When Zr$_{6}$OsSb$_{2}$ (space group P$\bar{6}$2m, #189) is calculated with r2SCAN meta-GGA, the resistivity at 300 K is 151 μΩ cm. Experimentally, ThC (Fm-3m) has a resistivity of 25 μΩ cm (rock salt). When rock-salt ThC (space group Fm$\bar{3}$m, #225) is calculated with DFT (PBEsol), the resistivity at 300 K is 34 μΩ cm. We ran DFT (PBEsol) on Pd$_{4}$Be$_{3}$ (space group I4/mmm, #139) and found that its resistivity at 300 K is 5 μΩ cm. We ran r2SCAN meta-GGA on Cu3Au-type NaPb$_{3}$ and found that its resistivity at 300 K is 29 μΩ cm. We ran r2SCAN meta-GGA on AcGa2 (space group P6/mmm) and found that its resistivity at 300 K is 53 μΩ cm. When SrCu$_{2}$ (space group P6/mmm, #191) is calculated with r2SCAN meta-GGA, the resistivity at 300 K is 8 μΩ cm. When Pd2Hg (space group Cmmm) is calculated with r2SCAN meta-GGA, the resistivity at 300 K is 7 μΩ cm. We ran r2SCAN meta-GGA on Cu$_{3}$Al (space group P6$_{3}$/mmc, #194) and found that its resistivity at 300 K is 4 μΩ cm. We ran DFT (PBEsol) on ThSnSe (space group I4/mmm, #139) and found that its resistivity at 300 K is 12 μΩ cm. In experiments on Nb3B4 (Immm), the resistivity is 33.5 μΩ cm (300 K). We ran r2SCAN meta-GGA on Nb$_{3}$B$_{4}$ (space group Immm, #71) and found that its resistivity at 300 K is 10 μΩ cm. When CoRuAl$_{2}$ (space group Fm$\bar{3}$m, #225) is calculated with DFT (PBEsol), the resistivity at 300 K is 6 μΩ cm. When Lu2IrPt (space group Fm-3m) is calculated with r2SCAN meta-GGA, the resistivity at 300 K is 6 μΩ cm. We ran DFT (PBEsol) on Pt4BeZn2 (space group P4/mmm) and found that its resistivity at 300 K is 5 μΩ cm. When Y$_{2}$PI$_{2}$ (space group P$\bar{3}$m1, #164) is calculated with r2SCAN meta-GGA, the resistivity at 300 K is 37 μΩ cm. When CaNbB$_{4}$ (space group P6/mmm, #191) is calculated with r2SCAN meta-GGA, the resistivity at 300 K is 25 μΩ cm. We ran r2SCAN meta-GGA on MgAu$_{3}$ (space group P6$_{3}$/mmc, #194) and found that its resistivity at 300 K is 7 μΩ cm. We ran DFT (PBEsol) on Ta₂AuN (space group P6̄m2, hexagonal) and found that its resistivity at 300 K is 28 μΩ cm. When YMgCdIn (space group F-43m) is calculated with r2SCAN meta-GGA, the resistivity at 300 K is 21 μΩ cm. We ran r2SCAN meta-GGA on ZrTcSb (space group I4/mmm) and found that its resistivity at 300 K is 51 μΩ cm. When Zr$_{5}$Sn$_{3}$O (space group P6$_{3}$/mcm, #193) is calculated with r2SCAN meta-GGA, the resistivity at 300 K is 77 μΩ cm. We ran r2SCAN meta-GGA on TiVB2 (space group Amm2) and found that its resistivity at 300 K is 14 μΩ cm. When NaRu$_{2}$P$_{2}$ (space group I4/mmm, #139) is calculated with DFT (PBEsol), the resistivity at 300 K is 29 μΩ cm. We ran DFT (PBEsol) on LaPdCuSi$_{2}$ (space group I$\bar{4}$m2, #119) and found that its resistivity at 300 K is 13 μΩ cm. When B1 LuSe is calculated with DFT (PBEsol), the resistivity at 300 K is 34 μΩ cm. When Hf$_{3}$Te$_{2}$ (space group I4/mmm, #139) is calculated with DFT (PBEsol), the resistivity at 300 K is 61 μΩ cm. We ran r2SCAN meta-GGA on BaRh$_{2}$GeAs (space group I4mm, #107) and found that its resistivity at 300 K is 39 μΩ cm. When SrNiSn3 (space group I4mm) is calculated with r2SCAN meta-GGA, the resistivity at 300 K is 21 μΩ cm. When ScAlSi (space group Cmcm, #63) is calculated with r2SCAN meta-GGA, the resistivity at 300 K is 16 μΩ cm. We ran r2SCAN meta-GGA on Y$_{2}$InH$_{2}$ (space group I4/mmm, #139) and found that its resistivity at 300 K is 24 μΩ cm. We ran r2SCAN meta-GGA on SrAuGe (space group P$\bar{6}$m2, #187) and found that its resistivity at 300 K is 31 μΩ cm. We ran r2SCAN meta-GGA on La$_{4}$PSe$_{3}$ (space group I4/mmm, #139) and found that its resistivity at 300 K is 20 μΩ cm. We ran DFT (PBEsol) on ZrTiB$_{2}$C (space group R3m, #160) and found that its resistivity at 300 K is 7 μΩ cm.